DFT results

Q: What does WC give for rock-salt HfN [Fm-3m] (remark: doubtful: it includes the strain energy of another functional's geometry)?
A: The E_form is -2.13 eV atom⁻¹.
As measured, HfN (Fm-3m) has a formation enthalpy of -88.2 kcal/mol (B1, 298 K).

Q: What does PET-OMat-S (machine-learned potential) give for niobium tungsten sulfide (NbWS4) [C2/m, #12] (remark: doubtful: it includes the strain energy of another functional's geometry)?
A: The E_form is -0.91 eV atom⁻¹.

Q: What does PBEsol give for intermetallic Hf3Ti [Imm2, #44] (remark: doubtful: it includes the strain energy of another functional's geometry)?
A: The E_form is 0.04 eV atom⁻¹.

Q: What does SevenNet-0 (machine-learned potential) give for zirconium titanium nitride (Zr3Ti2N5) [C2/m, #12]?
A: The E_form is -1.71 eV atom⁻¹.

Q: What does MACE-MPA-0 (machine-learned potential) give for tantalum tungsten selenide (TaWSe4) [Pmmn, #59] (remark: doubtful: it includes the strain energy of another functional's geometry)?
A: The E_form is -0.67 eV atom⁻¹.

Q: What does SevenNet-0 (machine-learned potential) give for SnGeSe2 [Pmc2_1, #26] (remark: doubtful: it includes the strain energy of another functional's geometry)?
A: The E_form is -0.35 eV atom⁻¹.

Q: What does PBE give for lithium zinc cadmium phosphide (Li4Zn3CdP4) [P-43m, #215]?
A: The E_form is -0.54 eV atom⁻¹.

Q: What does MACE-MPA-0 (machine-learned potential) give for Zr4CN3 [C2/m]?
A: The E_form is -1.49 eV atom⁻¹.

Q: What does MS2 give for Cs2Y2Hg2SeS5 [Amm2, #38] (remark: doubtful: it includes the strain energy of another functional's geometry)?
A: The E_form is -1.44 eV atom⁻¹.

Q: What does r²SCAN give for Na3Cl2Br [I4/mmm]?
A: The E_form is -2.02 eV atom⁻¹.

Task: estimate the r²SCAN result for AuMg3 [P63/mmc].
Answer: E_form -0.38 eV atom⁻¹

Q: What does SevenNet-0+D3(BJ) (machine-learned potential) give for Sb4Se3Te3 [Pm, #6]?
A: The E_form is -0.21 eV atom⁻¹.

Q: What does PBEsol give for scandium indium aluminum nitride (Sc3InAlN5) [I4mm, #107]?
A: The E_form is -1.41 eV atom⁻¹.

Task: estimate the PBEsol result for Pb8TeSSe6 [P2/m] (remark: doubtful: it relaxed to a cell whose proportions differ from the given one's by over 8%).
Answer: E_form -0.51 eV atom⁻¹

Q: What does LDA give for MoVS2Se2 [P-6m2, #187] (remark: doubtful: it includes the strain energy of another functional's geometry)?
A: The E_form is -0.89 eV atom⁻¹.

Task: estimate the PBE result for Si5GeN8 [I-4, #82] (remark: doubtful).
Answer: E_form -0.83 eV atom⁻¹